Calculated properties

In2SrTe2Se2 (Cccm) was studied in HSE06, where its calculated direct gap E_g^dir equals 2.57 eV.
Within HSE06, MnWO4 (P2/c) is found to have a calculated direct gap E_g^dir of 3.63 eV, a density ρ of 7.23 g/cm^3 and an E_compound − E_competing phases of -82 meV per atom. As measured, it has a density of 7.228 g/cm³ (wolframite, 298 K, X-ray diffraction).